First-principles data

formula; symmetry; functional; heat of formation [eV atom⁻¹]
LaNi2Mg; R-3m; optB88-vdW; -0.32
Ga2Hf5C3; R-3m; HSE; -0.92
YCdKF6; P312; optB88-vdW; -3.39
NiO2; R-3m; RPA@r2SCAN; -0.71